DFT results

With r2SCAN, we obtain for trigonal silica (SiO₂) in #152 (α-quartz type, under purely uniaxial tensile stress along [21̄1̄0]) a length of the most stretched Si–O bond at 12.5% tensile strain of 1.645 Å, a length of the most stretched Si–O bond at 15% tensile strain of 1.658 Å, a length of the most stretched Si–O bond at 17.5% tensile strain of 1.673 Å, a length of the most stretched Si–O bond at 20% tensile strain of 1.688 Å, a length of the most stretched Si–O bond at 22.5% tensile strain of 1.705 Å and a length of the most stretched Si–O bond at 25% tensile strain of 1.726 Å.